## Cu2ZnSnSe4 in I-42m, lithium replacing copper (Li(Cu)), site fraction 1/10
r²SCAN+SOC results
energy of substitution: -1.8 eV